Crystal, Case, Theory, Remark, Impurity segregation energy with respect to the substitutional position in bulk Cu (negative = attractive) [eV]
Si at the Σ27 (115)[1-10] symmetric tilt grain boundary in fcc Cu, "substituting for Cu 1.4 Å from the boundary plane, one solute atom per 1.00 nm²", r2SCAN meta-GGA, this method missed its lab check, -0.09